When a neutral Hf antisite on the Zr site (Hf_Zr) in HfZrSe2Te2 (#164) (supercell of 48 atoms) is calculated with rVV10, the density of states within about 0.4 eV of the Fermi level is 0.237 states/eV per atom.
We ran PET-OMAD-S (machine-learned potential) on CdHg2Zn2Se5 (#44) and found that its bulk modulus is 55 GPa.
When Ba4Au3 (R-3m) is calculated with PET-OMat-S (machine-learned potential), the energy of formation is -0.60 eV per atom.
We ran PBEsol on Ga2B3P5 (Cm) and found that its energy of formation is -0.26 eV per atom.
We ran PBEsol on vanadium replacing W (7-fold site) in MoW2O8 (#38) (1 in every 6 substituted) and found that its density of states within about 0.4 eV of the Fermi level is 0.257 states/eV per atom.
When a neutral Si antisite on the C site (Si_C) in GeSiC (#164) (supercell of 24 atoms) is calculated with r2SCAN (remark: doubtful: the result may have an error that comes from the set-up or the analysis), the mean outward shift of the defect site's first shell of neighbours is 0.286 Å.
When a neutral Se vacancy (V_Se) (next to 4 Sc) in MgYSc4Se8 (#160) (relative to the pure elements, supercell of 28 atoms) is calculated with HSE06 (remark: doubtful: it includes the strain energy of another functional's geometry), the defect formation energy is 4.77 eV.
When W3Mo(100) surface (#129) (7.9 Å thick film) is calculated with r2SCAN (remark: doubtful: the cells may differ in a second way, such as a distortion that only some of them made, so their differences needn't come from the stated change), the work function is 4.10 eV.